DFT results

Compound; Symmetry; System; Theory; Remark; Result
SnMg4Se2Te3; R3m, No. 160; -2% (0001) biaxial strain; DFT-PBEsol; -; "ΔE vs. the undeformed cell 6.052 meV atom⁻¹; average of the two in-plane principal stresses (tension taken as positive) -2.014 GPa"
Ag2BaGeSSe3; P1, No. 1; -1% [100] uniaxial strain; DFT-PBEsol; -; "ΔE vs. the undeformed cell 0.280 meV atom⁻¹; σ (uniaxial, tension positive) -0.358 GPa"
ordered Mg0.2Cd0.8O; I4/m, No. 87; -2% (100) biaxial strain; hybrid DFT (HSE06); doubtful: two programs disagree under PBEsol; ΔE vs. the undeformed cell 7.099 meV atom⁻¹
ordered W0.5Mo0.5S1.5Se0.5; P3m1, No. 156; +2.4% [0001] uniaxial strain; rev-vdW-DF2; -; "ΔE vs. the undeformed cell 1.084 meV atom⁻¹; σ (uniaxial, tension positive) 0.963 GPa"
zinc indium selenide (ZnIn2Se4); P-42m, No. 111; +1% (001) biaxial strain; DFT (LDA); -; "ΔE vs. the undeformed cell 0.836 meV atom⁻¹; average of the two in-plane principal stresses (tension taken as positive) 0.515 GPa"
ε-indium monoselenide; P-6m2, No. 187; +2.25% shear deformation between [1-100] and [0001]; DFT (LDA); -; "ΔE vs. the undeformed cell 0.505 meV atom⁻¹; shearing stress (τ) 0.247 GPa"
lithium orthotantalate (Li3TaO4); C2/m, No. 12; under biaxial strain of +2% in the (001) plane, other dimensions fixed; DFT (r2SCAN); -; "ΔE vs. the undeformed cell 5.953 meV atom⁻¹; average of the two in-plane principal stresses (tension taken as positive) 4.873 GPa"
NiPt7; Fm-3m, No. 225; under biaxial strain of +2% in the (001) plane, other dimensions fixed; MACE-MPA-0 (machine-learned potential); -; "ΔE vs. the undeformed cell 18.18 meV atom⁻¹; average of the two in-plane principal stresses (tension taken as positive) 9.048 GPa"
ordered Sr2AsCl0.5Br0.5; P2/m, No. 10; under biaxial strain of +2% in the (100) plane, other dimensions fixed; DFT-PBEsol; -; "ΔE vs. the undeformed cell 6.191 meV atom⁻¹; average of the two in-plane principal stresses (tension taken as positive) 1.534 GPa"
Cd3Hg2Se5; R3m; +1% biaxial strain in the (10-10) plane; vdW-DF3-opt2; -; "ΔE vs. the undeformed cell 1.056 meV atom⁻¹; average of the two in-plane principal stresses (tension taken as positive) 0.597 GPa"
GeSi2; P3m1, No. 156; +2.4% [0001] uniaxial strain; PET-OMat-S (machine-learned potential); -; "ΔE vs. the undeformed cell 6.018 meV atom⁻¹; σ (uniaxial, tension positive) 3.700 GPa"
InRbSe; Cmcm, No. 63; ε = +2% along [010], all other strain components zero; MACE-MPA-0 (machine-learned potential); -; "ΔE vs. the undeformed cell 1.678 meV atom⁻¹; σ (uniaxial, tension positive) 0.730 GPa"
Ga2Ir2YMg; P-3m1, No. 164; -2% (0001) biaxial strain; MACE-MPA-0 (machine-learned potential); -; "ΔE vs. the undeformed cell 10.28 meV atom⁻¹; average of the two in-plane principal stresses (tension taken as positive) -4.570 GPa"
GaIn5P4Sb2; C222, No. 21; -0.5% [010] uniaxial strain; DFT (LDA); -; "ΔE vs. the undeformed cell 0.097 meV atom⁻¹; σ (uniaxial, tension positive) -0.257 GPa"
Cd2Sc3InO8; R-3m; -1.2% biaxial strain in the (0001) plane; DFT (r2SCAN); -; "ΔE vs. the undeformed cell 3.253 meV atom⁻¹; average of the two in-plane principal stresses (tension taken as positive) -3.314 GPa"
Ba2LaTaO6; R-3; -2% biaxial strain in the (0001) plane; DFT (r2SCAN); -; "ΔE vs. the undeformed cell 8.818 meV atom⁻¹; average of the two in-plane principal stresses (tension taken as positive) -4.245 GPa"